{"formula": "VSnS2Se2", "sg": "P-3m1", "case": "(0001) in-plane biaxial strain of -2%", "xc": "rVV10", "lowest optical phonon at the zone centre (negative if imaginary) [cm⁻¹]": 27.25}
{"formula": "ordered Sc0.5Ga0.25Al0.25N", "sg": "P4/mmm", "xc": "DFT (r2SCAN)", "lowest optical phonon at the zone centre (negative if imaginary) [cm⁻¹]": 107.3}
{"formula": "Ba2AgSb", "sg": "Fm-3m", "xc": "DFT-PBEsol", "lowest optical phonon at the zone centre (negative if imaginary) [cm⁻¹]": 56.63, "mean lattice thermal conductivity at 300 K [W/(m K)]": 1.019, "mean lattice thermal conductivity at 300 K with a single isotope of each element [W/(m K)]": 1.021}
{"formula": "Y4AsP2Te", "sg": "Cmmm", "case": "keeping the Sc4AsP2Te lattice", "xc": "hybrid DFT (HSE06)", "lowest optical phonon at the zone centre (negative if imaginary) [cm⁻¹]": 99.89}
{"formula": "MoN2F4", "sg": "P-1", "case": "at 4 GPa", "xc": "rVV10", "lowest optical phonon at the zone centre (negative if imaginary) [cm⁻¹]": 41.31}
{"formula": "NaCaHgSb", "sg": "F-43m", "xc": "DFT-PBEsol", "lowest optical phonon at the zone centre (negative if imaginary) [cm⁻¹]": 56.79, "mean lattice thermal conductivity at 300 K [W/(m K)]": 0.833, "mean lattice thermal conductivity at 300 K with a single isotope of each element [W/(m K)]": 0.835}
{"formula": "ordered Mg0.5Zn0.5S", "sg": "I-42d", "xc": "DFT (r2SCAN)", "lowest optical phonon at the zone centre (negative if imaginary) [cm⁻¹]": 102.7, "mean electronic relative permittivity": 4.507, "long-wavelength refractive index (mean over directions)": 2.123, "birefringence (extraordinary less ordinary index)": 0.015}
{"formula": "Lu4Ir2AgAuC2", "sg": "I4/mmm", "case": "+3.38% [100]/[001] shear strain", "xc": "DFT (r2SCAN)", "lowest optical phonon at the zone centre (negative if imaginary) [cm⁻¹]": -29.35}
{"formula": "CuAlSnSe4", "sg": "I-4", "case": "+2% biaxial strain in the (001) plane, other dimensions held", "xc": "hybrid DFT (HSE06)", "lowest optical phonon at the zone centre (negative if imaginary) [cm⁻¹]": 63.07}
{"formula": "ZrTi2AlIn2", "sg": "I4/mmm", "xc": "DFT (r2SCAN)", "lowest optical phonon at the zone centre (negative if imaginary) [cm⁻¹]": 78.64}
{"formula": "ordered Cs0.5Na0.5MgSb", "sg": "P4mm", "xc": "DFT-PBEsol", "lowest optical phonon at the zone centre (negative if imaginary) [cm⁻¹]": 55.06}
{"formula": "Ga2N", "sg": "R-3m", "xc": "PET-MAD-S 1.6 (machine-learned potential)", "lowest optical phonon at the zone centre (negative if imaginary) [cm⁻¹]": -46.91}
{"formula": "HfTi2AlB", "sg": "P4/mmm", "case": "keeping the HfTi2InB lattice", "xc": "hybrid DFT (HSE06)", "lowest optical phonon at the zone centre (negative if imaginary) [cm⁻¹]": 156.7}
{"formula": "titanium(II) selenide", "sg": "P6_3/mmc", "xc": "MACE-MPA-0 (machine-learned potential)", "lowest optical phonon at the zone centre (negative if imaginary) [cm⁻¹]": 163.8}
{"formula": "Ti4Al3", "sg": "P6/mmm", "xc": "DFT-PBEsol", "lowest optical phonon at the zone centre (negative if imaginary) [cm⁻¹]": 162.3}
{"formula": "ZrPtNi4", "sg": "F-43m", "case": "at a pressure of 2.5 GPa", "xc": "EAM (force field)", "lowest optical phonon at the zone centre (negative if imaginary) [cm⁻¹]": 99.83}